Fe incorporated on the Ga sublattice adjacent to Li incorporated on the Ga sublattice (Fe_Ga–Li_Ga) in GaN (charge -2, Cs symmetry, local vibrational mode: the 8th highest of 9, in a phonon gap) was studied in r²SCAN (remark: its lab check passed, but had no case like this), where its isotope shift of the harmonic wavenumber (⁶Li in place of ⁷Li at the defect's Li) equals 8.9 cm-1 and its isotope shift of the harmonic wavenumber (¹⁵N in place of ¹⁴N at an N 2.05 Å from the defect's Li) equals -2.4 cm-1.

Within r²SCAN, Ag incorporated on the Zn sublattice adjacent to Li at an interstitial site (Ag_Zn–Li_i) in OZn (charge 0, Cs symmetry, local vibrational mode: the highest of 6) (remark: its lab check passed, but had no case like this) is found to have an isotope shift of the harmonic wavenumber (⁶Li in place of ⁷Li at the defect's Li) of 44.1 cm-1.

Within r²SCAN, B incorporated on the Ga sublattice adjacent to O incorporated on the As sublattice (B_Ga–O_As) in AsGa (charge +1, Cs symmetry, local vibrational mode: the 2nd highest of 4) (remark: the structure may be metastable in r2SCAN) is found to have an isotope shift of the harmonic wavenumber (¹⁸O in place of ¹⁶O at the defect's O) of -1.6 cm-1 and an isotope shift of the harmonic wavenumber (¹⁰B in place of ¹¹B at the defect's B) of 22.6 cm-1.

Within r²SCAN, a P-site vacancy adjacent to H at an interstitial site (V_P–H_i) in GaP (charge 0, C2v symmetry, local vibrational mode: the highest of 3) (remark: the cell may be too small; may depend on the cell's size and k-points; rough, as the stretch pulls hard on its neighbours) is found to have an isotope shift of the harmonic wavenumber (D in place of the defect's H) of -231.6 cm-1 and a harmonic H/D wavenumber ratio (D in place of the defect's H) of 1.387.

Within r²SCAN, C incorporated on the O sublattice adjacent to Si incorporated on the Hf sublattice (C_O–Si_Hf) in o-HfO2 in #29 (charge +1, at a 4-fold site of O, C1 symmetry, local vibrational mode: the 4th highest of 4) (remark: its lab check passed, but had no case like this; may lie within the host's longitudinal optical band) is found to have an isotope shift of the harmonic wavenumber (¹³C in place of ¹²C at the defect's C) of -3.8 cm-1 and an isotope shift of the harmonic wavenumber (³⁰Si in place of ²⁸Si at the defect's Si) of -7.3 cm-1.

Mg incorporated on the Al sublattice adjacent to Si incorporated on the Al sublattice (Mg_Al–Si_Al) in rhombohedral perovskite AlLaO3 (charge 0, C1 symmetry, local vibrational mode: the only one, mostly of atoms other than the defect's Si) was studied in r²SCAN (remark: its lab check passed, but had no case like this; may lie within the host's longitudinal optical band), where its isotope shift of the harmonic wavenumber (³⁰Si in place of ²⁸Si at the defect's Si) equals -1.7 cm-1 and its isotope shift of the harmonic wavenumber (¹⁸O in place of ¹⁶O at an O 1.75 Å from the defect's Si) equals -6.7 cm-1.

N incorporated on the O sublattice adjacent to Si incorporated on the In sublattice (N_O–Si_In) in bixbyite In2O3 in #206 (charge +4, C1 symmetry, local vibrational mode: the 3rd highest of 6 found about its light atoms) was studied in r²SCAN (remark: its lab check passed, but had no case like this; the defect has a further local mode, which wasn't calculated), where its isotope shift of the harmonic wavenumber (³⁰Si in place of ²⁸Si at the defect's Si) equals -9.8 cm-1 and its isotope shift of the harmonic wavenumber (¹⁸O in place of ¹⁶O at an O 1.64 Å from the defect's Si) equals -15.2 cm-1.

Si incorporated on the Ge sublattice adjacent to H at an interstitial site (Si_Ge–H_i) in rutile GeO2 (charge +1, Cs symmetry, local vibrational mode: the highest of 4, mainly a stretch of O-H) was studied in r²SCAN (remark: rough, as the stretch pulls hard on its neighbours), where its isotope shift of the harmonic wavenumber (D in place of the defect's H) equals -906.0 cm-1, its harmonic H/D wavenumber ratio (D in place of the defect's H) equals 1.373 and its isotope shift of the harmonic wavenumber (¹⁸O in place of ¹⁶O at an O 0.99 Å from the defect's H) equals -10.9 cm-1.